When the etch step (*O)2TiF2 + HF(g) → (*O)TiF3 + *OH (HF breaking the Ti-O back bond; once the site has reacted with 1 HF; Ti in place of the reacting Si atom; the site also has a dative bond to *OH) on single-silanol-terminated (101) surface of α-cristobalite SiO2 with a hydroxyl density of 4.9 nm⁻² (computational cell spanning 1.63 nm² in the surface plane) is calculated with RPBE//r²SCAN+rVV10 (remark: r2SCAN+rVV10 missed its lab check on barriers), the intrinsic activation barrier (referenced to the adsorbed reactants) is 0.70 eV, the ΔE‡ measured from the separated reactants is 0.31 eV and the reverse activation barrier measured from an intermediate state is 0.34 eV.

When the etch step (*Si)SiH2F + HF(g) + H2O(g) → *SiH + H2O(g) + SiH2F2(g) (HF breaking the last Si-Si back bond, with H2O as the proton's relay) on Si(111):H (1 H per top Si) (computational cell spanning 1.15 nm² in the surface plane) is calculated with RPBE//r²SCAN+rVV10 (remark: r2SCAN+rVV10 missed its lab check on barriers), the intrinsic activation barrier (referenced to the adsorbed reactants) is 1.19 eV, the ΔE‡ measured from the separated reactants is 0.90 eV and the E(TS) − E(adsorbed products) is 2.10 eV.